The reaction O-H* + SiPh(OMe)3 → O-SiPh(OMe)2* + MeOH (SiPh(OMe)3 = trimethoxy(phenyl)silane) on amorphous SiO$_{2}$ with 4.1 OH/nm² (surface cell area 1.45 nm², p = 10 Pa) was studied in transition-state theory on optB88-vdW//r2SCAN+rVV10 (remark: r2SCAN+rVV10 missed its lab check on sticking probabilities; one patch of a glass that a learned potential made; the slab has a lower form), where its log10 of the net rate per site in s⁻¹ at 150 °C, for this reaction in the absence of competing ones equals -4.6, its log10 of the net rate per site in s⁻¹ at 250 °C, for this reaction in the absence of competing ones equals -1.9, its log10 of the net rate per site in s⁻¹ at 350 °C, for this reaction in the absence of competing ones equals -2.1 and its log10 of the net rate per site in s⁻¹ at 450 °C, for this reaction in the absence of competing ones equals -2.5.